MS1 run on N in #20, under 2 GPa pressure finished: onset of strong absorption (10 per μm) = 8.502 eV, reflectance at 589 nm = 3.628 %, refractive index at 589 nm = 1.471, extinction coefficient at 589 nm = 0.000, refractive index at 193 nm = 1.628, extinction coefficient at 193 nm = 0.000 [experiment: N2 (solid) at ambient pressure: refractive index = 1.22 (4 K)]